Simulation summary

Compound	Symmetry	Case	Functional	Remark	Isotropic ²⁹Si hyperfine parameter A_iso [MHz]	Axial component b of the ²⁹Si hyperfine tensor (A∥ = a + 2b) [MHz]
4H-silicon carbide	-	Niᵢ defect, 4H polytype, charge +1, spin 1/2, about Cs symmetry, nucleus: Si with 4 C at 1.85 to 2.06 Å and 1 Ni at 2.22 Å, 2.22 Å from the atom with the most spin, mean of 2 alike	DD-PBE0 on HSE06 geometries	the isotropic part lacks core polarization	13.9	-1.48
α-quartz SiO2	P3221	B on Si's site next to interstitial Cu, charge +1, spin 1/2, about C1 symmetry, nucleus: Si with 4 O at 1.60 to 1.66 Å, 3.4 Å from the atom with the most spin	r2SCAN on HSE06 geometries	the isotropic part lacks core polarization	-6.03	-1.04
silicon	-	N_Si–B_Si complex, charge -1, spin 1/2, about C3v symmetry, nucleus: Si with 4 Si at 2.35 to 2.36 Å, 3.42 Å from the atom with the most spin, mean of 3 alike	DD-PBE0 on HSE06 geometries	sensitive to the k-mesh; the isotropic part lacks core polarization	-47.0	-2.62
β-silicon nitride	-	Oᵢ–P_Si complex, charge 0, spin 1/2, about Cs symmetry, nucleus: Si with 4 N at 1.73 to 1.74 Å, 3.35 Å from the atom with the most spin, mean of 2 alike	r2SCAN on HSE06 geometries	the isotropic part lacks core polarization	2.98	-0.62
hafnium silicate	I4₁/amd	B_Si defect, charge +1, spin 1, about C2v symmetry, nucleus: Si with 4 O at 1.62 to 1.63 Å, 3.53 Å from the atom with the most spin, mean of 2 alike	PBEsol on HSE06 geometries	a lower, rearranged state exists; another electronic state than HSE06's; the isotropic part lacks core polarization	0.85	-0.18
sinoite (disilicon dinitride oxide)	-	V_O–N_O complex, charge 0, spin 1/2, about Cs symmetry, nucleus: Si with 3 N at 1.75 to 1.77 Å, 3.02 Å from the atom with the most spin, mean of 2 alike	r2SCAN on HSE06 geometries	the isotropic part lacks core polarization	3.54	-0.50
zinc-blende Si₀.₅Ge₀.₅	-	Hᵢ–V_Si complex, an ordered alloy, charge -1, spin 1, about C3v symmetry, nucleus: Si with 4 Ge at 2.40 to 2.41 Å, 6.19 Å from the atom with the most spin, mean of 6 alike	PBEsol on HSE06 geometries	the isotropic part lacks core polarization	-5.25	-1.07